Simulation summary

Crystal & Case & Method & Remark & log10 of the net turnover frequency in s⁻¹ at 150 °C, neglecting competing reactions & log10 of the net turnover frequency in s⁻¹ at 250 °C, neglecting competing reactions & log10 of the net turnover frequency in s⁻¹ at 350 °C, neglecting competing reactions \\
\hline
amorphous SiO2 with 4.1 OH per 100 Å² of surface & reaction [C4H9O3P]H* + HfCp2Me2 → [C4H9O3P]Hf(C5H5)2Me* + CH4 (HfCp2Me2 = bis(cyclopentadienyl)dimethylhafnium) at a full inhibitor layer of butylphosphonic acid (bound by BuPO3H2 + OH* → PC4H10O3* + H2O; 3.4 per nm²), less one molecule per cell,, A = 1.45 nm², P = 10 Pa & transition-state theory on ωB97M-V//r2SCAN+rVV10 & not checked against measurements; one patch of a glass that a learned potential made; the slab has a lower form; with estimated vibrations & 0.3 & -0.2 & -0.5 \\